amorphous Co82Nb18 / r2SCAN (remark: a learned potential made the glass; this method failed its lab check) / lattice thermal conductivity at room temperature: 0.89 W/m-K
amorphous Co59B30Zr11 / r2SCAN (remark: a learned potential made the glass; this method failed its lab check) / lattice thermal conductivity at room temperature: 0.75 W/m-K
amorphous Cu22.5Nb22.5Ti22.5Zr22.5Co10 / r2SCAN (remark: a learned potential made the glass; this method failed its lab check) / lattice thermal conductivity at room temperature: 0.71 W/m-K
amorphous Fe46Ni30P24 / r2SCAN (remark: a learned potential made the glass; this method failed its lab check) / lattice thermal conductivity at room temperature: 0.82 W/m-K
amorphous Fe68B16Si16 / r2SCAN (remark: a learned potential made the glass; this method failed its lab check) / lattice thermal conductivity at room temperature: 0.90 W/m-K
amorphous Co64B27Mo9 / r2SCAN (remark: a learned potential made the glass; this method failed its lab check) / lattice thermal conductivity at room temperature: 0.85 W/m-K
amorphous Fe72B15W13 / r2SCAN (remark: a learned potential made the glass; this method failed its lab check) / lattice thermal conductivity at room temperature: 0.70 W/m-K
amorphous Fe79B14Co7 / r2SCAN (remark: a learned potential made the glass; some cells are partly ordered; this method failed its lab check) / lattice thermal conductivity at room temperature: 0.99 W/m-K
amorphous Fe51Co36Nb13 / r2SCAN (remark: a learned potential made the glass; some cells are partly ordered; this method failed its lab check) / lattice thermal conductivity at room temperature: 0.88 W/m-K
amorphous Fe50Ni25P25 / r2SCAN (remark: a learned potential made the glass; this method failed its lab check) / lattice thermal conductivity at room temperature: 0.80 W/m-K
amorphous Co79Fe11Y10 / r2SCAN (remark: a learned potential made the glass; this method failed its lab check) / lattice thermal conductivity at room temperature: 0.80 W/m-K
amorphous Co73Fe15B12 / r2SCAN (remark: a learned potential made the glass; this method failed its lab check) / lattice thermal conductivity at room temperature: 0.97 W/m-K
amorphous Fe83P17 / r2SCAN (remark: a learned potential made the glass; some cells are partly ordered; this method failed its lab check) / lattice thermal conductivity at room temperature: 0.94 W/m-K
amorphous Fe60Co20B14Zr6 / r2SCAN (remark: a learned potential made the glass; this method failed its lab check) / lattice thermal conductivity at room temperature: 0.86 W/m-K
amorphous Fe60P24B10Ta6 / r2SCAN (remark: a learned potential made the glass; this method failed its lab check) / lattice thermal conductivity at room temperature: 0.67 W/m-K
amorphous Zr55Co45 / r2SCAN (remark: a learned potential made the glass; this method failed its lab check) / lattice thermal conductivity at room temperature: 0.67 W/m-K
amorphous Fe77B13Nb10 / r2SCAN (remark: a learned potential made the glass; this method failed its lab check) / lattice thermal conductivity at room temperature: 0.85 W/m-K
amorphous Fe62B19Co19 / r2SCAN (remark: a learned potential made the glass; this method failed its lab check) / lattice thermal conductivity at room temperature: 0.93 W/m-K
amorphous Co61B20Ti19 / r2SCAN (remark: a learned potential made the glass; this method failed its lab check) / lattice thermal conductivity at room temperature: 0.85 W/m-K
amorphous Co65Ni20P15 / r2SCAN (remark: a learned potential made the glass; some cells are partly ordered; this method failed its lab check) / lattice thermal conductivity at room temperature: 0.90 W/m-K
amorphous Fe68B16Nb16 / r2SCAN (remark: a learned potential made the glass; this method failed its lab check) / lattice thermal conductivity at room temperature: 0.78 W/m-K
amorphous Fe65Si35 / r2SCAN (remark: a learned potential made the glass; this method failed its lab check) / lattice thermal conductivity at room temperature: 0.88 W/m-K
amorphous Co42Fe27Ta18Ni13 / r2SCAN (remark: a learned potential made the glass; this method failed its lab check) / lattice thermal conductivity at room temperature: 0.66 W/m-K
amorphous Fe67P18B15 / r2SCAN (remark: a learned potential made the glass; this method failed its lab check) / lattice thermal conductivity at room temperature: 0.82 W/m-K
amorphous Fe78Si13B9 / r2SCAN (remark: a learned potential made the glass; this method failed its lab check) / lattice thermal conductivity at room temperature: 0.94 W/m-K
amorphous Co88B12 / r2SCAN (remark: a learned potential made the glass; this method failed its lab check) / lattice thermal conductivity at room temperature: 0.96 W/m-K
amorphous Fe69Zr19Sc12 / r2SCAN (remark: a learned potential made the glass; this method failed its lab check) / lattice thermal conductivity at room temperature: 0.71 W/m-K
amorphous Al62.5Cu25Fe12.5 / r2SCAN (remark: a learned potential made the glass; some cells are partly ordered; this method failed its lab check) / lattice thermal conductivity at room temperature: 0.67 W/m-K
amorphous Co70B23C7 / r2SCAN (remark: a learned potential made the glass; this method failed its lab check) / lattice thermal conductivity at room temperature: 0.88 W/m-K
amorphous Fe80B12Nb8 / r2SCAN (remark: a learned potential made the glass; this method failed its lab check) / lattice thermal conductivity at room temperature: 0.86 W/m-K
amorphous Fe76Y10Co8B6 / r2SCAN (remark: a learned potential made the glass; this method failed its lab check) / lattice thermal conductivity at room temperature: 0.77 W/m-K
amorphous Fe83P10C7 / r2SCAN (remark: a learned potential made the glass; some cells are partly ordered; this method failed its lab check) / lattice thermal conductivity at room temperature: 0.89 W/m-K